Crystal; System; Method; Remark; Result
Ga substituting for Si at the Si(001)/SiO2 interface (dimer-containing model); 1.69×10¹⁴ per cm²; r2SCAN meta-GGA; "a nearly equal site gives another shift; includes band bending; an idealized interface; this method failed its lab check"; upward shift of the SiO2 band edges relative to silicon caused by the dopant 0.43 eV
Fm-3m VN(100) on Cmcm Sr2Ta2O7(010); -; r2SCAN+rVV10 with HSE06 band edges; this method failed a lab check: a barrier's change between two metals on one substrate; "n-SBH 0.00 eV; p-SBH 4.36 eV"
yttrium deposited on H-terminated diamond (111); -; r2SCAN with HSE06 band edges; this method failed its lab check; "n-SBH 3.67 eV; p-SBH 1.62 eV"
tetragonal tin monoxide (001)/orthorhombic germanium selenide (001) interface; -; r2SCAN+rVV10 with HSE06 band edges; -; "valence-band offset (SnO minus GeSe) 0.29 eV; conduction-band offset (SnO minus GeSe) -0.80 eV"